First-principles data

r2SCAN meta-GGA run on GaIr4Fe2Li (space group I41/amd, No. 141), (110) surface finished: vacuum work function = 4.75 eV
HSE06 hybrid DFT run on ordered GeTe0.2Se0.8 (space group C2/m, No. 12) finished: calculated Eg = 0.34 eV
RPA, on RPBE's structures run on BiRh3Mg3 (space group R-3m, No. 166), (11-20) surface finished: E_ads^RPA(CO) = -1.66 eV
r2SCAN+rVV10 run on La2TlKSe4 (space group R-3m, No. 166) finished: net magnetization = 0.00 μ_B/atom
r2SCAN meta-GGA run on AgCu5CaBa3 (space group P21/m, No. 11) finished: formation energy from the elements = -0.04 eV per atom
r2SCAN meta-GGA run on TiBaN2 (space group P4/nmm, No. 129) finished: cell volume per atom = 16.0 Å^3/atom
r2SCAN meta-GGA run on Sr3La5Mn4Ta4O24 (space group P1) finished: shear modulus of elasticity = 63 GPa, elastic modulus (E) = 165 GPa
r2SCAN+rVV10 run on LuCuO2 (space group R-3m), (01-12) surface, against: GaAs finished: depth of the valence band maximum below the vacuum level in semilocal DFT = 4.86 eV, electron affinity Eea calculated with a semilocal XC functional = 2.20 eV
HSE06 hybrid DFT run on TaCu2AgSe4 (space group P-42m, No. 111) finished: calculated direct band gap = 2.44 eV
r2SCAN meta-GGA run on CuBiCl4 (space group P21/c, No. 14) finished: density = 4.13 g/cm^3, formation energy with respect to competing phases = 22 meV per atom, atomisation energy per atom = 2.84 eV per atom
HSE06 hybrid DFT run on Be3Zn5As4I4 (space group P1) finished: calculated Eg = 3.01 eV
DFT (PBEsol) run on Ti10SiSb5 (space group I422) finished: mean linear thermal expansion coefficient at room temperature (full QHA, PBEsol) = 10.3 ppm/°C, fraction of the positive expansion contribution compensated by NTE modes (mode Grüneisen parameter γi < 0) at room temperature, calculated with PBEsol = 0.00 %